compound & case & functional & remark & out-of-plane polar cation-anion offset in cation plane 2 [Å] & out-of-plane polar cation-anion offset in cation plane 3 [Å] & out-of-plane polar cation-anion offset in cation plane 4 [Å] & out-of-plane polar cation-anion offset in cation plane 5 [Å] & out-of-plane polar cation-anion offset in cation plane 6 [Å] & out-of-plane polar cation-anion offset in cation plane 7 [Å] \\
\hline
a shorted capacitor of polar (Pca21) Hf0.5Zr0.5O2 (001) between NbN(001) electrodes & 8 cation planes thick, ordered alloy, rock-salt NbN strained to fit the film, abrupt single-domain model, polarization counted from cubic fluorite, planes counted from the interface that the polarization points away from & r2SCAN+rVV10 & not checked against measurements; the electrode is strained by up to 6.6%; the film became distorted at an interface & 0.31 & 0.22 & 0.24 & 0.24 & 0.23 & 0.23 \\